rev-vdW-DF2//r2SCAN+rVV10 predicts that the reaction Zn-O-H* + Zr(NMe2)4 → Zn-O-Zr(NMe2)3* + HNMe2 (next cycle's ligand exchange; following O-H* + ZnMe2 → O-ZnMe* + CH4 and then O-ZnMe* + H2O → O-Zn(OH)* + CH4; the grafted Zn is bonded to one O and one OH of the surface) on SiO2(101) (α-cristobalite, 4.9 single silanols/nm²) (1.63 nm² cell) (remark: not checked against measurements) has an adsorption energy before reaction (negative if bound) of -1.69 eV, a reaction energy (from the separated reactants to the separated products) of -1.44 eV, a reaction energy (from the separated reactants to the adsorbed products, before desorption) of -2.65 eV and a desorption energy of the gaseous product of 1.21 eV.
HSE06-D3(BJ)//r2SCAN+rVV10 gives the reaction Si3H8(g) + H* → Si2H5* + SiH4(g) (exchange with a surface group; the molecule's Si atom gives one of its own H atoms to the leaving group, and takes the surface's) at a surface Ge atom on H-covered Ge(001)-2×1 (2.56 nm² cell) (remark: not checked against measurements) an adsorption energy before reaction (negative if bound) of -0.69 eV, a reaction energy (from the separated reactants to the separated products) of -0.68 eV, a reaction energy (from the separated reactants to the adsorbed products, before desorption) of -0.94 eV and a desorption energy of the gaseous product of 0.26 eV.